Calculated properties

Crystal, Space group, Case, Method, Remark, Result
MgPt2Zn2Ga2, R-3m, "neutral H interstitial, 28-atom cell, from the pure elements", DFT-HSE06, doubtful: it includes the strain energy of another functional's geometry, formation energy E_f 0.83 eV
Se₁₀Sn₃Ti₂, P-1, "I_{Se} center (site 2 of 5), 1/20 substitution", rVV10, -, unit cell dimension a 3.806 angstrom; b lattice parameter 9.072 angstrom; lattice parameter c 12.06 angstrom; average distance from the impurity site to the 3 nearest atoms 3.056 angstrom; relative change in volume per atom 3.137 %
lithium manganese(III) oxide, Fddd, "Mg_{Li} center, 1/8 substitution", PBEsol+DMFT, -, largest paramagnetic-state d-shell local moment at long times 4.788 μB; largest unscreened (instantaneous) d-shell local moment 4.808 μB
4H-germanium, -, "Cu_{Ge} center (site 2 of 2), 1/32 substitution", DFT-r2SCAN, -, unit cell dimension a 3.984 angstrom; lattice parameter c 13.18 angstrom; average distance from the impurity site to the 4 nearest atoms 2.339 angstrom; relative change in volume per atom -0.659 %